DFT results

monoclinic HfO2 [P21/c], Mg on Hf's site next to Sn on Hf's site, charge -1, spin 1/2, about C1 symmetry, nucleus: O with 2 Hf at 1.98 to 2.01 Å and 1 Mg at 2.13 Å, 2.73 Å from the atom with the most spin / DD-PBE0 on HSE06 geometries (remark: this charge is never the stable one) / isotropic ¹⁷O hyperfine coupling a -4.95 MHz / axial ¹⁷O hyperfine coupling b (A∥ = a + 2b) -6.21 MHz / quadrupole coupling eQVzz/h of ¹⁷O 1.25 MHz / net spin on the atom (in its Voronoi cell) 0.034 electrons